LaWCoNiSi2 (P3m1, #156), (0001) slab, nonmagnetic calculation by DFT-PBEsol -> E_surf 1.65 J m⁻²
Sc3Zr4Ir4Cu3Sn3Sb4 (C2, #5), (102) slab by DFT-r2SCAN -> E_surf 1.67 J m⁻²
HfTe3 (P21/m, #11), (001) slab by vdW-DF-cx -> E_surf 0.22 J m⁻²
Lu2MgHfN4 (I4/mmm, #139), (001) slab by DFT-r2SCAN -> E_surf 1.37 J m⁻²
CaYZn17 (R3m), (01-11) surface by DFT-r2SCAN -> E_surf 1.15 J m⁻²
BaLaAlSnO6 (F-43m), (311) surface by DFT-r2SCAN (remark: may be polar) -> E_surf 1.68 J m⁻²
Lu3Mg2GaGe2O12 (P1), (11-2) surface by DFT-r2SCAN -> E_surf 1.53 J m⁻²
NiAs-type RhTe, (10-10) slab by r²SCAN+rVV10 -> E_surf 0.77 J m⁻²